Calculated properties

Q: What does transition-state theory on rev-vdW-DF2//r²SCAN+rVV10 give for the reaction [C4H10O3P]* + Mo(CO)6 → [C4H10O3P]Mo(CO)5* + CO at a full inhibitor layer of butylphosphonic acid (bound by BuPO3H2 + OH* → PC4H10O3* + H2O; 3.4 per nm²), less one molecule per cell, on amorphous SiO2 surface bearing 4.1 OH groups per nm² (at a gas pressure of 10 Pa, in a 1.45 nm² simulation cell) (remark: not checked against measurements; one patch of a glass that a learned potential made; the separated products may be too high; the slab has a lower form; with estimated vibrations)?
A: The Arrhenius activation energy of desorption of the gaseous product (250 °C) is 0.08 eV and the log10 of the rate constant of desorption of the gaseous product in s⁻¹ (250 °C) is 12.8.